At the SevenNet-0 (machine-learned potential) level, the δ′-NTi$_2$(001) surface (thickness t = 11.0 Å) shows a surface energy γ of 1.93 J m⁻².
At the r²SCAN level, the (11-20) surface of GaAlAs2 (P3m1) (10.0 Å film) (remark: doubtful: it includes the strain energy of another functional's geometry) shows a surface energy γ of 0.71 J m⁻².
At the revPBE level, the beta-O$_2$Sb(001) surface (thickness t = 6.5 Å) (remark: doubtful: it includes the strain energy of another functional's geometry) shows a surface energy γ of 1.00 J m⁻².
At the PBE level, the trigonal C$_2$PdRb$_2$(11-20) surface (P-3m1) (thickness t = 5.3 Å) (remark: doubtful: it includes the strain energy of another functional's geometry) shows a surface energy γ of 0.26 J m⁻².
According to SevenNet-l3i5 (machine-learned potential), the fluorite-type CoSi$_2$(111) surface (thickness t = 15.3 Å) has a surface energy γ of 1.34 J m⁻².
At the PBEsol level, the φ-AgIn$_2$(101) surface (I4/mcm) (thickness t = 6.5 Å) shows a surface energy γ of 0.67 J m⁻².
At the r2SCAN+D3(BJ) level, the rock salt BaSe(001) surface (Fm-3m) (thickness t = 10.0 Å) shows a surface energy γ of 0.43 J m⁻².
According to WC, the (001) surface of LiNbO3 (C2/c) (4.9 Å film) (remark: doubtful: it includes the strain energy of another functional's geometry) has a surface energy γ of 1.72 J m⁻².
According to PET-OMat-S (machine-learned potential), the pseudobrookite-type O$_5$Ti$_3$(001) surface (thickness t = 9.9 Å) has a surface energy γ of 0.96 J m⁻².
According to PET-MAD-S 1.6 (machine-learned potential), the monoclinic C$_3$Mo$_2$Nb$_2$Ta$_2$(001) surface (C2/m) (thickness t = 14.0 Å) has a surface energy γ of 2.49 J m⁻².
At the PET-OMat-S (machine-learned potential) level, the orthorhombic Ga$_2$Zr(010) surface (Cmmm) (thickness t = 19.5 Å) shows a surface energy γ of 1.18 J m⁻².
At the PBE level, the tetragonal AsIn$_3$P$_2$(110) surface (P4mm) (thickness t = 5.6 Å) shows a surface energy γ of 0.29 J m⁻².
According to PBEsol, the (110) surface of rock-salt ZrN (Fm-3m) (11.4 Å film) (remark: doubtful: it includes the strain energy of another functional's geometry) has a surface energy γ of 2.86 J m⁻².
According to PET-MAD-S 1.6 (machine-learned potential), the rhombohedral Al$_4$As$_3$InP$_2$(11-20) surface (R3m) (thickness t = 6.0 Å) has a surface energy γ of 0.84 J m⁻².
According to PBEsol, the rhombohedral AlCu(10-10) surface (R-3m) (thickness t = 4.0 Å) has a surface energy γ of 1.31 J m⁻².
According to PBEsol, the tetragonal Al$_3$Ru$_2$(001) surface (I4/mmm) (thickness t = 7.1 Å) has a surface energy γ of 1.50 J m⁻².
At the PBE+D3(BJ) level, the tetragonal Al$_5$AsP$_4$(100) surface (I-4) (thickness t = 4.4 Å) (remark: doubtful: it includes the strain energy of another functional's geometry) shows a surface energy γ of 1.40 J m⁻².
At the PBEsol level, the half-Heusler NiSbSc(110) surface (thickness t = 4.3 Å) shows a surface energy γ of 1.49 J m⁻².
At the PBE level, the (100) surface of Au3CuSn4 (C2/m) (16.1 Å film) (remark: doubtful: it includes the strain energy of another functional's geometry) shows a surface energy γ of 0.74 J m⁻².
According to PET-MAD-S 1.6 (machine-learned potential), the rhombohedral Ge$_2$PbSi(11-20) surface (R3m) (thickness t = 6.2 Å) has a surface energy γ of 0.74 J m⁻².
According to SevenNet-0 (machine-learned potential), the monoclinic GeO$_4$Si(100) surface (C2/m) (thickness t = 4.4 Å) has a surface energy γ of 1.60 J m⁻².
According to PBEsol, the orthorhombic Cu$_2$HgZn(110) surface (Pmmm) (thickness t = 4.3 Å) has a surface energy γ of 1.02 J m⁻².
According to MACE-MPA-0 (machine-learned potential), the tetragonal Al$_5$As$_2$Sb$_3$(100) surface (I-4m2) (thickness t = 6.3 Å) has a surface energy γ of 0.51 J m⁻².
According to PET-OMat-S (machine-learned potential), the L12 NbZn$_3$(111) surface (thickness t = 6.8 Å) has a surface energy γ of 1.73 J m⁻².
At the revPBE level, the cubic GaSb(110) surface (thickness t = 6.6 Å) (remark: doubtful: it includes the strain energy of another functional's geometry) shows a surface energy γ of 0.42 J m⁻².
According to CHGNet 0.3.0 (machine-learned potential), the rhombohedral Ca$_2$N(11-20) surface (R-3m) (thickness t = 3.6 Å) has a surface energy γ of 0.42 J m⁻².
According to r2SCAN+rVV10, the (11-20) surface of FePdSi4 (R-3m) (7.5 Å film) (remark: doubtful: it includes the strain energy of another functional's geometry) has a surface energy γ of 1.78 J m⁻².
At the WC level, the tetragonal BNi$_2$(100) surface (I4/mcm) (thickness t = 4.9 Å) (remark: doubtful: it includes the strain energy of another functional's geometry) shows a surface energy γ of 2.95 J m⁻².
At the PET-OMAD-S (machine-learned potential) level, the (100) surface of LaCuOTe (P4/nmm) (4.2 Å film) shows a surface energy γ of 0.40 J m⁻².
At the PW91 level, the monoclinic AlGaS$_3$(010) surface (C2/m) (thickness t = 7.2 Å) (remark: doubtful: it includes the strain energy of another functional's geometry) shows a surface energy γ of 0.14 J m⁻².
According to PET-MAD-S 1.6 (machine-learned potential), the hexagonal GaTi$_2$(11-20) surface (P6$_3$/mmc) (thickness t = 9.0 Å) has a surface energy γ of 2.04 J m⁻².
In experiments on Cu (Fm-3m), the mean surface energy is 1.7 J/m² (approximate, solid-vapour). According to CHGNet 0.3.0 (machine-learned potential), the fcc Cu(110) surface (thickness t = 5.0 Å) has a surface energy γ of 1.16 J m⁻².